Simulation summary

Task: estimate the r2SCAN+rVV10 with HSE06 band edges result for Co on Sm's site in CsSmSiS4 (P212121).
Answer: unpaired electron count excluding 4f shells at charge 0 2 and unpaired electron count excluding 4f shells at charge -2 2

Q: What does r2SCAN+rVV10 with HSE06 band edges give for a Sr-on-Tb antisite defect in Sr2TbAlSe5 (Cmc21, orthorhombic) (remark: further charges may be stable)?
A: The unpaired electron count excluding 4f shells at charge 0 is 1 and the unpaired electron count excluding 4f shells at charge -1 is 0.00.

Q: What does r2SCAN with HSE06 band edges give for Tb on Na's site in Na2Sb4O7 (C2/c)?
A: The unpaired electron count excluding 4f shells at charge +2 is 0.00, the unpaired electron count excluding 4f shells at charge +1 is 1 and the unpaired electron count excluding 4f shells at charge 0 is 0.00.

Task: estimate the r2SCAN with HSE06 band edges result for Pm on Ca's site in Ca2HfO4 (Pbam) (remark: further charges may be stable).
Answer: unpaired electron count excluding 4f shells at charge +1 0.00 and unpaired electron count excluding 4f shells at charge 0 1

Q: What does r2SCAN+rVV10 with HSE06 band edges give for Tb-site Pm in Cs3Tb2DyS6 (C2/m, monoclinic)?
A: The unpaired electron count excluding 4f shells at charge +1 is 1 and the unpaired electron count excluding 4f shells at charge 0 is 0.00.

Q: What does r2SCAN with HSE06 band edges give for Li-site Tm in Li4TaNb3O12 (R3, rhombohedral) (site 3a: 0 0 0.5) (remark: further charges may be stable)?
A: The unpaired electron count excluding 4f shells at charge +2 is 0.00 and the unpaired electron count excluding 4f shells at charge +1 is 1.

Q: What does r2SCAN with HSE06 band edges give for Er-site Mg in erbium pyrogermanate (Er2Ge2O7)?
A: The unpaired electron count excluding 4f shells at charge +1 is 0.00, the unpaired electron count excluding 4f shells at charge 0 is 1 and the unpaired electron count excluding 4f shells at charge -1 is 0.00.

Q: What does r2SCAN with HSE06 band edges give for Pm on Ga's site in GaAlN2 (P3m1)?
A: The unpaired electron count excluding 4f shells at charge +1 is 1 and the unpaired electron count excluding 4f shells at charge 0 is 0.00.

Q: What does r2SCAN with HSE06 band edges give for Sr-site Tm in LiSr2(CN2)Br3 (Fd-3m, cubic) (remark: further charges may be stable)?
A: The unpaired electron count excluding 4f shells at charge +1 is 0.00 and the unpaired electron count excluding 4f shells at charge 0 is 1.

Task: estimate the r2SCAN with HSE06 band edges result for Sm on Cu's site in 2H-CuAlO2 (P63/mmc).
Answer: unpaired electron count excluding 4f shells at charge +2 0.00, unpaired electron count excluding 4f shells at charge +1 1 and unpaired electron count excluding 4f shells at charge 0 2

Q: What does r2SCAN with HSE06 band edges give for Al-site Tm in AlN (Fm-3m, cubic)?
A: The unpaired electron count excluding 4f shells at charge 0 is 0.00 and the unpaired electron count excluding 4f shells at charge -1 is 1.

Task: estimate the r2SCAN with HSE06 band edges result for Ho on Mg's site in hexagonal RbMgF3 (P63/mmc) (site 2a at 0 0 0).
Answer: unpaired electron count excluding 4f shells at charge +1 0.00 and unpaired electron count excluding 4f shells at charge 0 1

Q: What does r2SCAN with HSE06 band edges give for Gd on Mg's site in Mg5SeS4 (I4/mmm) (site 4e at 0 0 0.4) (remark: further charges may be stable)?
A: The unpaired electron count excluding 4f shells at charge +1 is 0.00 and the unpaired electron count excluding 4f shells at charge 0 is 1.

Q: What does r2SCAN with HSE06 band edges give for Nd vacancy in Nd(IO3)3 (P21/c) (remark: further charges may be stable)?
A: The unpaired electron count excluding 4f shells at charge +3 is 0.00, the unpaired electron count excluding 4f shells at charge +1 is 2 and the unpaired electron count excluding 4f shells at charge -3 is 0.00.

Q: What does r2SCAN with HSE06 band edges give for Sr-site Ho in SrMoO4 (P21/c, monoclinic)?
A: The unpaired electron count excluding 4f shells at charge +1 is 0.00, the unpaired electron count excluding 4f shells at charge 0 is 1 and the unpaired electron count excluding 4f shells at charge -1 is 0.00.

Task: estimate the r2SCAN with HSE06 band edges result for Ca-site Dy in BaCa2MgSi2O8 (P-3, trigonal).
Answer: unpaired electron count excluding 4f shells at charge +1 0.00, unpaired electron count excluding 4f shells at charge 0 1 and unpaired electron count excluding 4f shells at charge -1 0.00